First-principles data

HSE06+SOC predicts that electrons as charge carriers in t-VLaO4 has a Seebeck coefficient (1e+18 cm⁻³ doping, 900 K) of -654 uV/K, a Seebeck coefficient (1e+19 cm⁻³ doping, 900 K) of -456 uV/K, a Seebeck coefficient (1e+20 cm⁻³ doping, 900 K) of -262 uV/K and a Seebeck coefficient (1e+21 cm⁻³ doping, 900 K) of -98 uV/K.
HSE06+SOC predicts that holes in Tl3TaSe4 (I-43m) has a Seebeck coefficient (1e+18 cm⁻³ doping, 900 K) of 778 uV/K, a Seebeck coefficient (1e+19 cm⁻³ doping, 900 K) of 580 uV/K, a Seebeck coefficient (1e+20 cm⁻³ doping, 900 K) of 382 uV/K and a Seebeck coefficient (1e+21 cm⁻³ doping, 900 K) of 188 uV/K.
HSE06+SOC gives holes in zircon-type ScVO4 (I41/amd) a Seebeck coefficient (1e+18 cm⁻³ doping, 900 K) of 828 uV/K, a Seebeck coefficient (1e+19 cm⁻³ doping, 900 K) of 629 uV/K, a Seebeck coefficient (1e+20 cm⁻³ doping, 900 K) of 432 uV/K and a Seebeck coefficient (1e+21 cm⁻³ doping, 900 K) of 243 uV/K.
r²SCAN+SOC predicts that electrons as charge carriers in ZnCdTe2 (I-42d) has a Seebeck coefficient (1e+18 cm⁻³ doping, 900 K) of -354 uV/K, a Seebeck coefficient (1e+19 cm⁻³ doping, 900 K) of -174 uV/K and a Seebeck coefficient (1e+20 cm⁻³ doping, 900 K) of -77 uV/K.
HSE06+SOC predicts that hole transport in UH12C8O6 (P-1) has a Seebeck coefficient (1e+18 cm⁻³ doping, 900 K) of 771 uV/K, a Seebeck coefficient (1e+19 cm⁻³ doping, 900 K) of 572 uV/K, a Seebeck coefficient (1e+20 cm⁻³ doping, 900 K) of 374 uV/K and a Seebeck coefficient (1e+21 cm⁻³ doping, 900 K) of 172 uV/K.
HSE06+SOC gives hole transport in Ta2Mg3O8 (C2/c) a Seebeck coefficient (1e+18 cm⁻³ doping, 900 K) of 840 uV/K, a Seebeck coefficient (1e+19 cm⁻³ doping, 900 K) of 641 uV/K, a Seebeck coefficient (1e+20 cm⁻³ doping, 900 K) of 443 uV/K and a Seebeck coefficient (1e+21 cm⁻³ doping, 900 K) of 245 uV/K.
r²SCAN+SOC gives electrons as charge carriers in TiBa3S5 (I4/mcm) a Seebeck coefficient (1e+18 cm⁻³ doping, 900 K) of -739 uV/K, a Seebeck coefficient (1e+19 cm⁻³ doping, 900 K) of -541 uV/K, a Seebeck coefficient (1e+20 cm⁻³ doping, 900 K) of -342 uV/K and a Seebeck coefficient (1e+21 cm⁻³ doping, 900 K) of -141 uV/K.
HSE06+SOC gives hole transport in Hf2Y2O5Se2 (I4/mmm) a Seebeck coefficient (1e+18 cm⁻³ doping, 900 K) of 576 uV/K, a Seebeck coefficient (1e+19 cm⁻³ doping, 900 K) of 378 uV/K, a Seebeck coefficient (1e+20 cm⁻³ doping, 900 K) of 188 uV/K and a Seebeck coefficient (1e+21 cm⁻³ doping, 900 K) of 76 uV/K.